First-principles data

When La3InSi (space group Fmm2) is calculated with r²SCAN, the mean net atomic charge of La from Bader analysis is 1.18 e, the mean net atomic charge of In from Bader analysis is -1.61 e and the mean net atomic charge of Si from Bader analysis is -1.92 e.